First-principles data

[OFR2] RuNi2Cu (space group P4/mmm): computed E_g = 0.00 eV